DFT results

ordered LaI₀.₅Br₂.₅ [Cm] was studied in SevenNet-l3i5+D3(BJ) (machine-learned potential), where its shear modulus (Hill average) equals 12.12 GPa, its Young's modulus (Hill average) equals 30.71 GPa, its highest zone-centre vibration of the computed cell equals 154.2 cm⁻¹, its energy of mixing from LaI3 and LaBr3 in the Cmcm structure equals 8.224 meV/atom and its Poisson's ratio (Hill average) equals 0.267.
SiBr4 [I-42m] (at 4 GPa) was studied in DD-RSH-CAM, where its calculated smallest direct gap equals 6.590 eV.